1. PtIrCaSi2 (P4/nmm, No. 129): BLYP electronic DOS in a window of about ±0.4 eV centered on the Fermi energy 0.369 states/eV per atom